CaRu2SiAs (No. 107); r2SCAN; elastic constant (C11): 242 GPa; elastic constant (C12): 95.9 GPa; elastic constant (C13): 72.1 GPa; elastic constant (C33): 151 GPa; elastic constant (C44): 61.9 GPa; elastic constant (C66): 112 GPa
Zr2TiNi3PdAs4 (No. 6); r2SCAN; volume: 16.1 Å³ per atom
CrF3·9H2O (No. 146); r2SCAN+U+rVV10; volume: 8.6 Å³ per atom
C7H13EuN2O12 (No. 2); r2SCAN+rVV10; calculated band gap: 0.38 eV
EuLuCuS3 (No. 63); r2SCAN; magnetisation: 0.66 T
LaPt4Al (No. 65); r2SCAN; electrons per atom (filled shells, La 5d): 2.0; band centre from the Fermi level (filled shells, La 5d): -3.39 eV; electrons per atom (filled shells, La 4f): 0.2; band centre from the Fermi level (filled shells, La 4f): -2.41 eV; electrons per atom (filled shells, Pt 5d): 9.0; band centre from the Fermi level (filled shells, Pt 5d): -3.41 eV
La2ScIn2 (No. 12); r2SCAN; energy of formation: -0.52 eV per atom
Sc2Mn3Fe (No. 63); r2SCAN+SOC; bound on the energy product: 35 kJ/m³; spin magnetisation: 0.42 T
La2PdSn2 (C2/m), 119Sn Mössbauer spectrum; r2SCAN; mean isomer shift against CaSnO3 or SnO2: 1.87 mm/s
Zr6RhAu (Pm-3); r2SCAN; interband ε2 (0.5 eV): 99; interband ε2 (0.75 eV): 59; interband ε2 (1 eV): 49; interband ε2 (1.25 eV): 47; interband ε2 (1.5 eV): 39; interband ε2 (2 eV): 28
CaNi4Ga (No. 65); r2SCAN; energy of formation: -0.28 eV per atom
K2TlCdCl5 (No. 71); r2SCAN+SOC; valence spin splitting: 0.00 meV; valence spin splitting coefficient α: 0.00 eV Å; conduction spin splitting: 0.00 meV; conduction spin splitting coefficient α: 0.00 eV Å